Formula; Space group; Functional; Result
ordered TaTe1.5Se0.5; P3m1, No. 156; PBE+D3(BJ); "calculated density 9.422 g cm⁻³; mean nearest-neighbor separation 2.725 Å; a-axis lattice constant 3.586 Å; cell parameter along the c axis 13.04 Å; average of the 3 shortest interatomic distances from the Te site 2.785 Å"
HfFeBaO4; I4mm, No. 107; PBEsol; heat of formation -2.5 eV atom⁻¹
CdAgMg2; Fm-3m, No. 225; SevenNet-0 (machine-learned potential); average volume per atom 20 Å3/atom
NiCdO2; P3m1, No. 156; HSE06; net magnetic moment μ 0.5 Bohr magnetons per atom